Computed values

| Crystal | Symmetry | System | Method | Result |
|---|---|---|---|---|
| trigonal Ca2YbO3 | #164 | - | r2SCAN | net magnetic moment μ 0.0 μB per atom |
| AgInTe2 | I-42d | (110) surface | r2SCAN | VBM depth below vacuum 5.4 eV |
| monoclinic Bi4Sb3Te | #6 | - | r²SCAN+rVV10, from the optical spectrum | intraband plasma frequency 5.13 eV |
| Cu3SiSe4 | I-42m | - | r2SCAN | net magnetic moment μ 0.0 μB per atom |
| tetragonal Cd4TeSeS2 | #121 | - | DD-RSH-CAM with spin-orbit coupling | computed energy gap 1.9 eV |
| popovite (Cu5O2(AsO4)2) | - | - | HSE06 | HSE06 integrated intensity of the strongest infrared band 1141 km/mol per formula unit; volume-normalized sum of all IR mode intensities calculated with HSE06 39.30 km/mol per Å³; relative contribution of the most intense peak to the total infrared intensity at the HSE06 level 14 %; ω_max(Γ) in HSE06 without LO-TO splitting 933 cm⁻¹ |
| BaTi6O13 | P-1 | - | HSE06 | computed energy gap 4.4 eV |
| ZrGe | Pnma | - | r²SCAN+rVV10 | spectral width of the hyperbolic region 0.00 eV; CIELAB chroma C*ab 3; perceptual lightness L* 74; a* 2; CIELAB b* 3; lowest of the three principal plasma energies 2.43 eV |